Calculated properties

We ran SevenNet-l3i5 (machine-learned potential) on HgZnS2 in P3m1 and found that its wavenumber of the lowest-lying optical phonon at the Brillouin zone centre (negative if imaginary) is 43.06 1/cm. When GeSiC2 in P3m1 is calculated with PET-MAD-S 1.6 (machine-learned potential), the wavenumber of the lowest-lying optical phonon at the Brillouin zone centre (negative if imaginary) is 136.6 1/cm.